Calculated properties

## Cu₃I₂Cl in Imm2
r²SCAN+D4 results
minimum splitting between the top two valence bands near the VBM: 0.01 eV
hole effective mass in the lightest direction: 0.54 mₑ
highest hole effective mass in any crystal direction: 2.93 mₑ
energy separation to the next band at the valence band maximum: 0.07 eV
highest conduction- or valence-band effective mass m* in any direction: 2.93 mₑ
DOS effective mass (electron or hole, whichever is larger): 1.43 mₑ

## MoLi₄O₅ in P1̄
HSE06, of the electrons alone, at long wavelengths results
optical anisotropy Δn: 0.111
refr. index: 1.933

## B19 CdMg
PBEsol with the coupling to phonons results
Sommerfeld coefficient: 1.77 mJ/(mol K²)

## spinel MgSc2Se4 in Fd-3m
DFT-r2SCAN results
average volume per atom: 24.9 Å3/atom

## monoclinic Cu2SiS3 in Cc
a calculation of effective masses (r²SCAN on HSE06's structure, without spin-orbit coupling) results
avg. m_h*: 1.50 mₑ
electron DOS mass: 0.29 mₑ
minimum directional electron effective mass: 0.22 mₑ
heaviest principal electron mass: 0.38 mₑ
CB to CB+1 separation ΔE at the CBM k-point: 0.67 eV
density of states effective mass of holes m_dh: 2.75 mₑ

## PbInBr3 in Cmcm
DFT-r2SCAN results
highest hole effective mass in any crystal direction: 5.28 mₑ
energy separation to the next band at the valence band maximum: 0.50 eV
averaged effective mass of the heavier carrier type (electron or hole): 1.28 mₑ
⟨m*⟩(heavier carrier)/⟨m*⟩(lighter carrier): 2.80

## LuThS2 in R-3m
DFT-PBEsol results
logarithmically averaged phonon energy ħω_log: 13.5 meV
λ⟨ω²⟩: 115 meV²

## TiBeF₆ in Fm3̄m
DFT-r2SCAN results
average volume per atom: 11.7 Å3/atom